DFT results

compound	system	method	remark	initial-state contribution to the O 1s binding energy shift from the average over O atoms in the defect-free film [eV]	initial-state contribution to the O 1s binding energy shift, referenced to the same atom with no defect present [eV]
InGaZnO$_4$ in a low-density amorphous state at 5.24 g/cm³	O atom (bonded to 1 Ga and 3 Zn; 3.57 Å from the defect) at an O vacancy (charge +2; the missing O was bonded to 2 In and 2 Zn; nearest metals Zn at 2.3 Å, In at 2.5 Å, Zn at 3.1 Å, Ga at 3.3 Å and In at 3.3 Å)	DFT (r2SCAN)	not checked against measurements; a learned potential made the glass; without the cell's charged background, about 0.2 eV higher per unit of positive charge; with the core hole its sign may differ	-0.10	-0.11